With PET-OMat-S (machine-learned potential), we obtain for PbZnSSe [P4/mmm] a formation energy per atom of -0.3 eV per atom.
With PET-OMat-S (machine-learned potential), we obtain for tetragonal Na2Mn2AsSb [P4mm] (remark: doubtful: it relaxed to a cell whose proportions differ from the given one's by over 8%) a bulk elastic modulus of 39 GPa.